Computed values

transition-state theory on optB88-vdW//r2SCAN+rVV10 predicts that the reaction N-H* + Hf(NEtMe)4 → N-Hf(NEtMe)3* + HNEtMe (Hf(NEtMe)4 = tetrakis(ethylmethylamido)hafnium) on TiN(111) capped with a complete NH layer in place of the next N layer (surface cell area 1.47 nm², p = 10 Pa) (remark: r2SCAN+rVV10 missed its lab check on sticking probabilities; from a constrained structure, not a true saddle; with estimated vibrations) has a log10 of net reaction events per site per second at 150 °C, disregarding competing reactions of -7.9, a log10 of net reaction events per site per second at 250 °C, disregarding competing reactions of -7.8, a log10 of net reaction events per site per second at 350 °C, disregarding competing reactions of -7.7 and a log10 of net reaction events per site per second at 450 °C, disregarding competing reactions of -7.6. transition-state theory on r2SCAN+rVV10 predicts that the reaction [C2H5O]* + Hf(NEtMe)4 → NEtMe* + [C2H5O]Hf(NEtMe)3 (Hf(NEtMe)4 = tetrakis(ethylmethylamido)hafnium) at a full inhibitor layer of ethanol (bound by EtOH + OH* → C2H5O* + H2O; 5.9 per nm²), less one molecule per cell, on amorphous HfO2 with 6.7 OH per nm² (1.19 nm² cell, gas at 10 Pa) (remark: not checked against measurements; from a constrained structure, not a true saddle; one patch of a glass that a learned potential made; with estimated vibrations) has a base-10 logarithm of the reverse rate coefficient in s⁻¹ at 250 °C of -1.6 and a log10 of the reaction probability per impingement at T = 250 °C of -19.7. rev-vdW-DF2//r2SCAN+rVV10 gives the reaction O-H* + HfCl4 → O-HfCl3* + HCl at a full inhibitor layer of (tert-butyl)(dimethylamino)dimethylsilane (bound by SiMe2(tBu)(NMe2) + H* → SiC6H15* + C2H7N; 2.1 per nm²), less one molecule per cell, on amorphous SiO₂ with 4.1 OH/nm² (lateral cell area: 1.45 nm²) (remark: not checked against measurements; one patch of a glass that a learned potential made; the slab has a lower form) an energy of the transition state with respect to the separated reactants of -0.33 eV, an activation energy from the adsorbed state of 0.52 eV, an ETS(inhibited) − ETS(uninhibited), each at its best site of 0.14 eV, a reaction energy from the separated reactants to the adsorbed products of -0.47 eV and a ΔEr for non-interacting reactants going to non-interacting products of -0.30 eV. optB88-vdW//r2SCAN+rVV10 gives the reaction Hf(MeCp)2Me2 → C14H19Hf* + H* (by C-H scission; Hf(MeCp)2Me2 = dimethylbis(methylcyclopentadienyl)hafnium) at a full inhibitor layer of acetic acid (bound by AcOH → C2H3O2* + ½ H2; 7.4 per nm²), less one molecule per cell, on bare W(110) (1.48 nm² cell) (remark: not checked against measurements; a product has no bond to the surface, and might desorb) a reaction energy from the separated reactants to the adsorbed products of 0.65 eV.